crystal & case & theory & remark & result \\
\hline
O vacancy with added N near the amorphous Al$_2$O$_3$/amorphous InGaZnO$_4$ interface & 2.5 Å into the amorphous InGaZnO4 from interface 2 & DFT-HSE06 & one site in one model; this method missed its lab check & isotropic N-14 hyperfine coupling of the atom with the most spin (charge state 0) 28.5 MHz \\
O vacancy with added N near the amorphous Al$_2$O$_3$/amorphous InGa$_3$Zn$_2$O$_8$ interface & 1.1 Å into the amorphous InGa3Zn2O8 from interface 1 & DFT-HSE06 & one site in one model; this method missed its lab check & isotropic N-14 hyperfine coupling of the atom with the most spin (charge state +3) 25.4 MHz \\
an O vacancy with 2 N in place of 2 O beside it near the interface of amorphous SiO2 on amorphous InGaZnO4 (model 2) & 1.2 Å into the amorphous InGaZnO4 from interface 1 & DFT-HSE06 & one site in one model; this method missed its lab check & isotropic N-14 hyperfine coupling of the atom with the most spin (charge state +3) 32.2 MHz \\
an N dangling bond (backed by three Ga) near the interface of Si3N4 on the polar faces of GaN & 1.0 Å into the GaN from interface 2, the N face, (000-1), of GaN against Si3N4 & DFT-HSE06 & one site in one model; this method missed its lab check & isotropic N-14 hyperfine coupling of the atom with the most spin (charge state 0) 35.1 MHz \\
an O vacancy with added NH near the interface of amorphous HfO2 on amorphous In3GaZn2O8 & 0.5 Å into the amorphous In3GaZn2O8 from interface 1 & DFT-HSE06 & one site in one model; the passivant doesn't stay bonded at the defect; this method missed its lab check & isotropic N-14 hyperfine coupling of the atom with the most spin (charge state +1) 27.6 MHz \\
O-vacancy complex with 2 N in place of 2 neighboring O, near the interface between amorphous HfO$_2$ and the amorphous In$_2$O$_3$ beneath it & 2.0 Å into the amorphous HfO2 from interface 1 & DFT-HSE06 & one site in one model; this method missed its lab check & isotropic N-14 hyperfine coupling of the atom with the most spin (charge state +1) 22.6 MHz \\
N_O with added H near the a-HfO$_2$/a-InGaZn$_4$O$_7$ interface & 6.7 Å into the amorphous InGaZn4O7 from interface 1 & DFT-HSE06 & one site in one model; the passivant doesn't stay bonded at the defect; its depth differs with its charge; this method missed its lab check & isotropic N-14 hyperfine coupling of the atom with the most spin (charge state +3) 32.3 MHz \\
a regular Si-Si bond with added N near the interface of nitrided SiO2 on Si(001) & 1.2 Å into the Si from interface 1 & DFT-HSE06 & one site in one model; this method missed its lab check & isotropic N-14 hyperfine coupling of the atom with the most spin (charge state 0) 13.5 MHz \\